| compound | case | functional | remark | partial charge of the reacting Ru atom at the transition state from Bader analysis [e] | partial charge of the reacting Hf atom at the transition state from Bader analysis [e] | partial charge of the reacting C atom at the transition state from Bader analysis [e] |
|---|---|---|---|---|---|---|
| bare Ru(0001) | reaction Hf(MeCp)2Me(OMe) → Hf(MeCp)2(OMe)* + Me* (Hf(MeCp)2Me(OMe) = methoxo(methyl)bis(methylcyclopentadienyl)hafnium) at a full inhibitor layer of 3-hexyne (bound by hexyne → C6H9* + ½ H2; 3.2 per nm²), 1.57 nm² cell | r2SCAN+rVV10 | an unconfirmed saddle | 0.30 | 2.24 | -0.31 |